DFT results

According to PBEsol+D3, Si-site Ga (Ga_Si) in β-KSiH3 (substitution level 1/8) (remark: doubtful: it includes the strain energy of another functional's geometry) has a ΔE_sub of 0.76 eV.
At the r2SCAN meta-GGA level, Ag-site Ta (Ta_Ag) in tetragonal InAgS2 (substitution level 1/10) shows a ΔE_sub of 2.32 eV.